DFT results

r²SCAN+rVV10 gives a Cl atom (bonded to In, and to Ni of the surface) of intact adsorbed InCl3 on pristine NiSi(010) in the Pnma setting with b as the smallest lattice parameter (coverage 0.89 per nm²) (remark: the thin slab distorts; the surface is metastable, as it has a lower form; partly dissociated, with a bond stretched by over 18%; at best metastable, as a reacted form is lower) a chlorine–indium bond length of 2.48 angstrom, a r(Cl_ads–Ni_surf) of 2.34 angstrom and a height along the surface normal, measured from the adsorbate-free slab's topmost heavy atom of 2.5 angstrom. r²SCAN+rVV10 gives a Cl atom (bonded to In, and to Al of the surface; one of 3 alike) of intact adsorbed InCl3 on clean α-Al₂O₃(0001) slab (coverage 0.73 per nm²) a chlorine–indium bond length of 2.51 angstrom, a r(Cl_ads–Al_surf) of 2.30 angstrom and a height along the surface normal, measured from the adsorbate-free slab's topmost heavy atom of 2.6 angstrom. r²SCAN+rVV10 gives a Cl atom (bonded to In of the surface) of the adsorbed product of the step MoO2Cl2 → MoO2Cl* + Cl* on bare InAs(110) (coverage 0.64 per nm²) (remark: the product may have lower forms) a r(Cl_ads–In_surf) of 2.38 angstrom and a height along the surface normal, measured from the adsorbate-free slab's topmost heavy atom of 1.6 angstrom.